Computed values

Crystal	Space group	System	Method	Remark	Surface energy [J/m²]
CdHgCaF6	P-6	(10-10) face	r2SCAN+rVV10	-	0.71
PbSnTa2S4	R3m	(0001) surface	r2SCAN+rVV10	-	0.21
AlCuLi	P-3m1	(11-20) face	r²SCAN	-	1.09
In5Rh4Li	P4/m	(100) face	r2SCAN+rVV10	-	1.30
InBe2Si2N5	C2	(101) face, same facet, different termination	r²SCAN	may be polar	2.34
Hg5In2Te8	I-4m2	(310) surface	r2SCAN+rVV10	perhaps lowered by a distortion	0.37
fluorite ThO2	-	(111) face	r²SCAN	-	0.97
Nb4Al	Fmmm	(011) surface	r²SCAN	-	2.16